At the HSE06 level, RbSnF3 in Pmn21 shows a theoretical direct gap Eg^dir of 4.65 eV.
At the r2SCAN level, Co5O8 in F-43m shows a net spin moment of 0.38 μ_B/atom.